Calculated properties

hybrid DFT (HSE06) gives Pb substituting for In (site 3 of 3) in InAlPSb in Pmm2 (1 in 6) a calculated energy gap between occupied and unoccupied states of 0.000 eV. HISS predicts that Zr substituting for Y in YTlSeTe in R3m (1 in 7) has a calculated energy gap between occupied and unoccupied states of 1.000 eV, a net magnetic moment of the simulation cell (spin only) of 1 μ_B and a highest spin magnetic moment among all atomic sites of 0.632 μ_B. DFT-PBEsol gives a neutral Zn vacancy (site 1 of 2) in MgCdZn2O4 in I-4 (32-atom cell) a calculated energy gap between occupied and unoccupied states of 0.000 eV. hybrid DFT (HSE06) predicts that the S_As defect (next to 1 Al and 3 Ga) in GaAl5As3Sb3 in P3m1 (1 out of 12) has a calculated energy gap between occupied and unoccupied states of 0.000 eV.